| Formula | Symmetry | System | Method | Remark | Result |
|---|---|---|---|---|---|
| pentatitanium trisilicide (Ti5Si3) | P63/mcm | dissolved Nb, rich limits set by the pure elements or spontaneous vacancies, ignoring other compounds | optB86b-vdW on r2SCAN geometries | not checked against measurements | equilibrium activation energy of diffusion as an interstitial, from its most stable site (Ti-rich) 3.20 eV; equilibrium activation energy of diffusion as an interstitial, from its most stable site (Si-rich) 4.44 eV |
| gas-phase dissociative ionization e⁻ + Al(iPr)3 → Al(iPr)2 + iPr⁺ + 2 e⁻ | - | - | CCSD(T)//ωB97X-D3(BJ) | not checked against measurements | thermochemical threshold energy at 0 K 10.47 eV |
| ditantalum silicide (Ta2Si) | I4/mcm | free-standing 0.83 nm diameter [100] nanowire, 21 atoms per repeat, as Ta14Si7 | r2SCAN | not checked against measurements; magnetic here, unlike the bulk, perhaps spuriously | excess energy over the bulk crystal (0 K) 1.407 eV/atom; excess energy per nominal surface area (0 K) 2.93 J/m² |
| clean TiN(100) slab | - | surface Ti atom (bonded to 5 N, and to Si of the adsorbate; 0.1 Å below the adsorbate-free surface's top heavy atom; one of 2 alike) beside the adsorbed product of the step Si2Cl6 → SiCl3* + SiCl3* (SiCl3 = trichlorosilyl), coverage 0.86 per nm² | RPBE ΔSCF on r2SCAN+rVV10 geometries | its lab check passed, but had no case like this; the product may have lower forms | core-level Ti 2p3/2 binding-energy shift (relative to the substrate's own line) -0.01 eV |
| As2Se3 in the amorphous state | - | one HF molecule, at one cell's bottleneck, centred 2.19 Å from the nearest atom of the undisturbed glass, closest contact H to Se 2.60 Å, at the transition state | r2SCAN+rVV10 | a learned potential made the glass; the gas only turns or shifts at the saddle; a lower path may be missing | harmonic wavenumber of the guest with the glass held still (highest mode) 3660 cm-1; harmonic wavenumber of the guest with the glass held still (2nd highest mode) 540 cm-1; harmonic wavenumber of the guest with the glass held still (3rd highest mode) 190 cm-1; harmonic wavenumber of the guest with the glass held still (4th highest mode) 160 cm-1; harmonic wavenumber of the guest with the glass held still (5th highest mode) 110 cm-1 |
| Mo | Im-3m | free-standing 0.42 nm diameter [110] nanowire, 4 atoms per repeat | r2SCAN | - | density of states at the Fermi level 0.841 states/(eV atom) |
| a-InGaZnO (In:Ga:Zn = 2:3:1) | - | Ga atom (bonded to 4 O at 1.82 to 1.84 Å), defect-free, quenched sample 6 | LAK on r2SCAN geometries | such values missed their lab check; a learned potential made the glass | quadrupole coupling C_Q of ⁷¹Ga 18.7 MHz |
| reaction Ru(hfac)2(CO)2* + H* → Ru(hfac)(CO)2* + Hhfac* on Ru(0001) precovered with 5.0 H per nm² | - | 1.59 nm² cell, Hhfac: hexafluoroacetylacetone (enol), hfac: hexafluoroacetylacetonate | harmonic transition-state theory on optB88-vdW//rev-vdW-DF2 | the same calculation in rev-vdW-DF2 missed its lab check on clean surfaces' barriers; the layer rearranges into a higher form than its reference, and a lower one may exist; the search may have missed a lower arrangement of the layer; DFT didn't follow the whole path; may be too fast, as any rise to the separated fragments isn't counted | log10 of the forward rate constant in s⁻¹ (200 °C, per site at unit coverages) 1.3; log10 of the forward rate constant in s⁻¹ (300 °C, per site at unit coverages) 3.5; log10 of the forward rate constant in s⁻¹ (400 °C, per site at unit coverages) 5.1 |
| a-InGaZnO (In:Ga:Zn = 1:3:6) | - | O atom (bonded to 1 Ga and 2 Zn at 1.90 to 2.01 Å), defect-free, quenched sample 6 | LAK on r2SCAN geometries | such values missed their lab check; a learned potential made the glass | quadrupole coupling C_Q of ¹⁷O 4.83 MHz |
| monoclinic gallia | - | vacancy-In pair (V_Ga–In_Ga), charge -2, spin 1/2, on the Ga site with 4 O at a mean 1.84 Å and the Ga site with 6 O at a mean 2.00 Å, about Cs symmetry, nucleus: Ga with 4 O at 1.83 to 1.87 Å, 3.23 Å from the atom with the most spin, mean of 2 alike | HSE06 | the isotropic part lacks core polarization | principal ⁶⁹Ga hyperfine value (smallest in size) -2.33 MHz; principal ⁶⁹Ga hyperfine value (middle in size) -3.46 MHz; principal ⁶⁹Ga hyperfine value (largest in size) -3.70 MHz |
| dissociation of adsorbed Al(N(CH3)2) into adsorbed Al and adsorbed N(CH3)2 on Al/Ru-terminated RuAl(110) | - | - | r2SCAN+rVV10//rev-vdW-DF2 | the same calculation in rev-vdW-DF2 missed its lab check; the slab's lower magnetic state isn't used | activation barrier from the adsorbed reactant 0.84 eV |
| Pd(111) + 5.1 O/nm² (adsorbed on the bare surface) | - | reaction H2O(g) → O(surface) + H2(g), 0.79 nm² cell | r2SCAN+rVV10 | this method missed its lab check; a rebuilt layer, which a real surface needn't reach; its electronic state is in doubt; r2SCAN+rVV10's magnetism here may be an artefact | mean reaction energy (from zero up to this coverage) 1.17 eV |
| HF2⁻-induced Si–O bond scission in Si(CH3)(OH)2–OSiH3 (low-k OSG cluster model) in aqueous solution | - | 1 further explicit water, etchant at 1 mol/L, associative path | DLPNO-CCSD(T)/CBS//B3LYP-D4 plus ωB97M-V/SMD solvation | this method missed its lab check; with so few waters the separated reactants lie too high, so the etchant seems too reactive | Gibbs energy of the reactant complex relative to the separated reactants (25 °C) 11.4 kJ/mol; Gibbs energy of the first transition state relative to the separated reactants (Si-F forms, 25 °C) 56.2 kJ/mol; Gibbs energy of the intermediate relative to the separated reactants (adduct, 25 °C) 41.9 kJ/mol; Gibbs energy of the second transition state relative to the separated reactants (Si-O breaks and H transfer, 25 °C) 56.1 kJ/mol; Gibbs energy of the product complex relative to the separated reactants (25 °C) 7.6 kJ/mol |
| cubic BAs | F-43m | Na on B's site, charge -2, Na relaxed off the site, like an interstitial beside a vacancy | r2SCAN | - | distance from Na to As (the 7th nearest As among the neighbors of Na and of its starting site) 3.49 Å; stretching force constant between Na and As (the 7th nearest As among the neighbors of Na and of its starting site) 0.1 eV/Å² |
| the aqueous cleavage of the B-O bond of B(OH)F-OSi(OH)3 (a cluster model of borosilicate glass) by OH⁻ with N(CH3)4⁺ | - | 3 further explicit waters, etchant at 1 mol/L, its parts already together, associative path | LC-ωPBE-D3(BJ)/SMD//B3LYP-D4 | this method missed its lab check; the change with temperature is unreliable | log10 of the Eyring rate per bond in s⁻¹ (80 °C, 1 mol/L of preassociated etchant) 3.7 |
| an intermediate of the gas-phase ligand exchange Rh(EtCp)(chd) + AlCl3 → Rh(chd)Cl + Al(EtCp)Cl2 | - | singlet, with both the old and the new bonds; chd: 1,3-cyclohexadiene | ωB97X-D3(BJ) | - | Al-C distance (bond that the reaction forms) 2.00 Å; Al-C Mayer bond order (bond that the reaction forms) 1.00 |